InGa2As2Sb in P3m1 was studied in PET-OMAD-S (machine-learned potential), where its shear modulus (Hill average) equals 28.01 GPa, its Young's modulus (Hill average) equals 71.64 GPa, its elastic constant C11 equals 95.38 GPa, its elastic constant C12 equals 34.46 GPa, its elastic constant C13 equals 29.67 GPa and its elastic constant C33 equals 107.3 GPa.
Within EAM (force field), Cu in Fm-3m is found to have a shear modulus (Hill average) of 46.16 GPa, a Young's modulus (Hill average) of 124.7 GPa, an elastic constant C11 of 167.4 GPa, an elastic constant C12 of 124.5 GPa, an elastic constant C44 of 76.58 GPa and a Poisson's ratio (Hill average) of 0.350. Experimentally, Cu (Fm-3m) has a shear modulus of 48.3 GPa (293 K, 99.9% purity), a Young's modulus of 125 GPa (fcc, 298 K), a C11 of 168 GPa (fcc, single crystal), a C12 of 121.4 GPa (A1, single crystal, 298 K, adiabatic), a C44 of 75.4 GPa (cubic, single crystal, 298 K) and a Poisson's ratio of 0.35 (fcc).
Within PET-OMAD-S (machine-learned potential), Hf3TiCN3 in R3m is found to have a shear modulus (Hill average) of 160.8 GPa, a Young's modulus (Hill average) of 395.8 GPa, an elastic constant C11 of 447.5 GPa, an elastic constant C12 of 122.9 GPa, an elastic constant C13 of 162.2 GPa and an elastic constant C33 of 412.6 GPa.
LiFe6Si4 in R-3m was studied in PET-OMat-S (machine-learned potential), where its shear modulus (Hill average) equals 73.21 GPa, its Young's modulus (Hill average) equals 193.7 GPa, its elastic constant C11 equals 309.3 GPa, its elastic constant C12 equals 159.7 GPa, its elastic constant C13 equals 93.76 GPa and its elastic constant C33 equals 331.4 GPa.
Hf5C2N3 in I4/mmm was studied in PET-MAD-S 1.6 (machine-learned potential), where its shear modulus (Hill average) equals 160.4 GPa, its Young's modulus (Hill average) equals 387.8 GPa, its elastic constant C11 equals 419.8 GPa, its elastic constant C12 equals 175.7 GPa, its elastic constant C13 equals 74.24 GPa and its elastic constant C33 equals 511.6 GPa.
Within Stillinger-Weber (force field), ordered Cd0.25Hg0.125Zn0.625S in Pm is found to have a shear modulus (Hill average) of 33.32 GPa, a Young's modulus (Hill average) of 88.11 GPa, a highest zone-centre vibration of the computed cell of 462.0 cm⁻¹, an energy of mixing from Hg3Zn5S8 and Cd3Zn5S8 in the Pm structure of 0.348 meV/atom, a Poisson's ratio (Hill average) of 0.322 and a longitudinal speed of sound in a polycrystal of 5.124 km/s.
Within PET-OMAD-S (machine-learned potential), TaNb2MoAs8 in Cm is found to have a shear modulus (Hill average) of 77.54 GPa, a Young's modulus (Hill average) of 194.5 GPa and a Poisson's ratio (Hill average) of 0.254.
Bi2PCl2I in Pmn21 was studied in PBE+D3(BJ), where its shear modulus (Hill average) equals 8.62 GPa, its Young's modulus (Hill average) equals 22.62 GPa, its Poisson's ratio (Hill average) equals 0.312 and its hole mass (harmonic mean over directions) equals 0.934 m_e.
Within PBEsol, Sn4GeC3 in P-43m is found to have a shear modulus (Hill average) of 54.77 GPa, a Young's modulus (Hill average) of 139.4 GPa, a highest zone-centre vibration of the computed cell of 520.9 cm⁻¹ and an energy of mixing from SnC and SnGe in the F-43m structure of 220.3 meV/atom.
ordered Sc0.5Al0.5N in P4/mmm was studied in PET-OMAD-S (machine-learned potential), where its shear modulus (Hill average) equals 173.6 GPa, its Young's modulus (Hill average) equals 406.8 GPa, its energy of mixing from ScN and AlN in the Fm-3m structure equals 186.7 meV/atom, its Poisson's ratio (Hill average) equals 0.172, its longitudinal speed of sound in a polycrystal equals 10.23 km/s and its transverse speed of sound in a polycrystal equals 6.440 km/s.
Within PET-OMat-S (machine-learned potential), SnSi2CGe2 in Imm2 is found to have a shear modulus (Hill average) of 55.03 GPa, a Young's modulus (Hill average) of 135.5 GPa, a Poisson's ratio (Hill average) of 0.231, a Vickers hardness (empirical estimate) of 8.309 GPa, a longitudinal speed of sound in a polycrystal of 5.783 km/s and a transverse speed of sound in a polycrystal of 3.420 km/s.
Within r2SCAN+rVV10, diamond-cubic Ge in Fd-3m is found to have a shear modulus (Hill average) of 55.19 GPa, a Young's modulus (Hill average) of 133.2 GPa, an elastic constant C11 of 129.8 GPa, an elastic constant C12 of 48.41 GPa, an elastic constant C44 of 67.69 GPa and a Poisson's ratio (Hill average) of 0.206. In the lab, it shows a shear modulus of 54.5 GPa (isotropic aggregate from single-crystal elastic data), a Young's modulus of 131.6 GPa (isotropic aggregate from single-crystal elastic constants), a C11 of 129 GPa (diamond), a C12 of 48.8 GPa (single crystal, 298 K), a C44 of 66.66 GPa (single crystal, 298 K) and a Poisson's ratio of 0.279.
Within PET-OMAD-S (machine-learned potential), ordered In0.5Al0.5As0.5Sb0.5 in Pmm2 is found to have a shear modulus (Hill average) of 24.86 GPa and a Young's modulus (Hill average) of 64.32 GPa.
In3AlGa2N6 in P31m was studied in PET-OMat-S (machine-learned potential), where its shear modulus (Hill average) equals 76.95 GPa, its Young's modulus (Hill average) equals 194.8 GPa, its highest zone-centre vibration of the computed cell equals 675.8 cm⁻¹, its energy of mixing from InGaN2 and InAlN2 in the P3m1 structure equals -1.173 meV/atom, its Poisson's ratio (Hill average) equals 0.266 and its Vickers hardness (empirical estimate) equals 11.62 GPa.
Within EAM (force field), Ni5Cu in Cm is found to have a shear modulus (Hill average) of 72.40 GPa, a Young's modulus (Hill average) of 187.5 GPa, a highest zone-centre vibration of the computed cell of 301.1 cm⁻¹, a Poisson's ratio (Hill average) of 0.295, a longitudinal speed of sound in a polycrystal of 5.301 km/s and a transverse speed of sound in a polycrystal of 2.860 km/s.
Within PET-MAD-S 1.6 (machine-learned potential), Si8C7Ge in Pm is found to have a shear modulus (Hill average) of 152.0 GPa and a Young's modulus (Hill average) of 360.6 GPa.